DFT results

BEEF-vdW predicts that Ta2VSnSe8 (P3m1) (-2% uniaxial strain along [11-20]) has a near-Fermi-level density of states (DOS, window half-width ≈ 0.4 eV) of 0.478 states/eV per atom, an electron spin polarization in an energy window around EF of 31.81 % and a maximum site-projected spin moment of 1.297 μ_B.
DFT-PBEsol predicts that Mo6Co7 mu phase (at a pressure of 3 GPa) has a near-Fermi-level density of states (DOS, window half-width ≈ 0.4 eV) of 1.167 states/eV per atom, an electron spin polarization in an energy window around EF of -4.94 % and a maximum site-projected spin moment of 0.943 μ_B.
mBEEF predicts that orthorhombic SrFeN2 (Cmce) (+2.25% biaxial strain parallel to (100), zero out-of-plane strain) has a near-Fermi-level density of states (DOS, window half-width ≈ 0.4 eV) of 0.601 states/eV per atom.
SG4 predicts that rhombohedral Ca3Ni8In (R3m) (at a pressure of 5 GPa) has a near-Fermi-level density of states (DOS, window half-width ≈ 0.4 eV) of 0.825 states/eV per atom.
DFT (r2SCAN) predicts that orthorhombic Nb3Pd4Si4 (Immm) has a near-Fermi-level density of states (DOS, window half-width ≈ 0.4 eV) of 0.533 states/eV per atom.
DFT-PBEsol predicts that monoclinic Sn6S5 (C2/m) (under uniaxial strain of -0.8% in the [001] direction) has a near-Fermi-level density of states (DOS, window half-width ≈ 0.4 eV) of 0.294 states/eV per atom, a strain energy of 0.159 meV atom⁻¹ and a uniaxial stress (tension positive) of -0.266 GPa.
DFT (r2SCAN) gives trigonal Fe2Rh3Ge (P-3m1) (constrained to the Fe2Co3Ge lattice) a near-Fermi-level density of states (DOS, window half-width ≈ 0.4 eV) of 0.693 states/eV per atom, an electron spin polarization in an energy window around EF of -65.47 % and a maximum site-projected spin moment of 3.079 μ_B.
MGGAC predicts that cubic Cu6SnO8 (Fm-3m) has a near-Fermi-level density of states (DOS, window half-width ≈ 0.4 eV) of 0.437 states/eV per atom.